First-principles data

formula & symmetry & case & functional & remark & result \\
\hline
TlGeVCl$_6$ & #149 & - & PBEsol & - & incompressibility 21 GPa \\
ordered PbSe$_{0.75}$Te$_{0.25}$ & #44 & (100) surface, 12.4 Å thin film & r2SCAN & - & ionization energy 4.5 eV \\
Ru$_2$CoNi$_2$Al$_3$ & #160 & neutral ruthenium-on-aluminum antisite defect (RuAl) (site 2 of 3), supercell size: 32 atoms, reference: pure elements & PBEsol & - & ΔE$_f$ 2.8 eV \\
Mn$_3$Co$_8$Si$_5$ & #221 & neutral cobalt-on-silicon antisite defect (CoSi) (site 1 of 3), 32-atom simulation cell & PBEsol+DMFT & - & maximum dynamically screened moment of a d shell in the paramagnetic state 3.335 μB; max. instantaneous d moment 3.526 μB \\
SrMoO$_4$ & #15 & zirconium replacing molybdenum (ZrMo), sublattice concentration 1/4 & DD-RSH-CAM & doubtful & calculated widest band gap in the vicinity of the Fermi level 4.251 eV \\
Y5IrRhO12 & C2 & - & vdW-DF-C09 & - & net spin moment 0.0 Bohr magnetons per atom \\
HfS$_3$ & #11 & iridium replacing hafnium (IrHf), Ir doping level: 25% & GW (G₀W₀@HSE06) & - & calculated energy gap between occupied and unoccupied states 1.260 eV \\
La2WN4 & Fddd & (010) surface, 8.0 Å film & MACE-MPA-0+D3(BJ) (machine-learned potential) & - & surface energy 1.5 J/m^2 \\
RbMg4Sb3 & P4/mmm & neutral Rb interstitial, 32-atom cell, from the pure elements & r2SCAN & - & ΔE$_f$ 1.2 eV \\
CoPt$_2$Cu$_2$ & #166 & (10$\bar{1}$1) surface, 4.6 Å thin film & EAM (force field) & - & surface energy 2.4 J/m^2 \\
As$_8$Se$_3$ & #166 & sulfur replacing selenium (SSe) (6-fold site), sublattice concentration 1/12 & LDA & doubtful: it includes the strain energy of another functional's geometry & ΔE$_{sub}$ -0.2 eV \\
TiW$_2$NbO$_8$ & #35 & - & PET-OMat-S (machine-learned potential) & doubtful: it relaxed to a cell whose proportions differ from the given one's by over 8% & volume per atom 12 A^3/atom \\
Ti$_3$Mo$_2$Co & #123 & - & PBEsol & - & average DOS within approximately ±0.2 eV of the Fermi level 1.099 states/eV per atom; spin polarization near the Fermi level -1.34 %; Hill-averaged shear modulus G$_H$ 38.88 GPa; isotropic Young's modulus in the Voigt–Reuss–Hill (VRH) scheme 109.0 GPa; elastic tensor component C$_{11}$ 240.2 GPa; elastic tensor component C$_{12}$ 180.3 GPa \\
WCrB & #71 & (100) surface, 9.1 Å thin film & PBEsol & - & work function Φ 4.6 eV \\
Ni4Au3 & I4/mmm & - & r²SCAN+rVV10 & doubtful: it includes the strain energy of another functional's geometry & E$_f$ 0.1 eV atom⁻¹ \\
TiAg$_2$Al$_9$ & #123 & - & SOGGA11 & - & average DOS within approximately ±0.4 eV of the Fermi level 0.425 states/eV per atom \\